Calculated properties

* Li2Zn2AsP in P-4m2, 1 + 1 superlattice: PET-MAD-S 1.6+D3(BJ) (machine-learned potential) Voigt–Reuss–Hill shear modulus 53.34 GPa, isotropic Young's modulus in the Voigt–Reuss–Hill (VRH) scheme 125.6 GPa, polycrystalline Poisson's ratio ν (Hill average) 0.177, v_L (polycrystal) 5.581 km/s, S-wave velocity of the polycrystalline material 3.496 km/s, elastic Debye temperature θ_D 456.0 K
* GaAlP2 in #115: PBEsol crystal density 3.245 g/cm^3, average nearest-neighbor distance ⟨d_NN⟩ 2.362 Å, cell parameter a 3.859 Å, unit-cell edge length c 5.452 Å, mean distance between the phosphorus site and the 4 closest atoms 2.362 Å
* Al3PAs2 in #156, biaxial ε_∥ = +1%, (10-10) plane: r2SCAN hole effective mass (harmonic mean over directions) 0.307 m_e
* rock salt AgBr in #225: PET-OMAD-S (machine-learned potential) Voigt–Reuss–Hill shear modulus 9.37 GPa, isotropic Young's modulus in the Voigt–Reuss–Hill (VRH) scheme 26.48 GPa, single-crystal elastic constant C11 74.31 GPa, single-crystal elastic constant C12 38.92 GPa, single-crystal elastic constant C44 5.94 GPa, max. Γ phonon freq. (computed cell) 134.5 cm⁻¹; vs measured: shear modulus = 8.7 GPa (isotropic-solid value), Young's modulus = 24.7 GPa, C11 = 56.3 GPa (cubic, single crystal, 298 K), C12 = 33.8 GPa (single crystal, 293 K, ultrasonic), C44 = 7.25 GPa (cubic, single crystal, 298 K)
* rock salt InN: PBEsol formation energy from the elements 0.17 eV/atom; vs measured: InN (wurtzite, P63mc): formation enthalpy = -21 kJ/mol, or -0.109 eV/atom (298 K)
* BP in #187: rev-vdW-DF2 crystal density 2.159 g/cm^3, average nearest-neighbor distance ⟨d_NN⟩ 1.854 Å, cell parameter a 3.212 Å, unit-cell edge length c 7.194 Å, mean distance between the phosphorus site and the 3 closest atoms 1.854 Å; vs measured: BP (cubic, F-43m): density = 2.9 g/cm³ (298 K)
* BeTe in F-43m, -0.5% uniaxial strain along [111]: PBEsol on HSE06 bands with spin–orbit coupling electron mobility (directional average, 300 K) 459.7 cm2/V·s, electron mobility parallel to the applied stress at 300 K 443.3 cm2/V·s, mean electron mobility transverse to the applied stress at 300 K 467.9 cm2/V·s, orientation-averaged mobility of holes at 300 K 694.8 cm2/V·s, 300 K mobility of holes in the loading direction 995.1 cm2/V·s, average hole mobility perpendicular to the stress at 300 K 544.6 cm2/V·s; vs measured: unstrained BeTe (zincblende, F-43m): hole mobility = 20 cm²/(V s) (298 K)
* D022 TaNi3 in #139: PBEsol resistivity ρ at 300 K 9.4 μΩ cm
* TaW7 in #229: PBEsol crystal density 19.19 g/cm^3, average nearest-neighbor distance ⟨d_NN⟩ 2.742 Å, cell parameter a 6.333 Å, mean distance between the tantalum site and the 8 closest atoms 2.742 Å
* B2 TiOs in #221, in the TiMo lattice: PBEsol (remark: doubtful) average Fermi velocity 6.042 10⁵ m/s
* TiCd in #129, +3% biaxial (001) strain at constant perpendicular cell length: r2SCAN (remark: doubtful) E_strained − E_unstrained 21.10 meV/atom
* hawleyite (CdS), -2.25% biaxial (111) strain at constant perpendicular cell length: PBE electron effective mass m* 0.13 m_e; vs measured: unstrained CdS (P63mc): electron mass = 0.2 m_e (at Γ)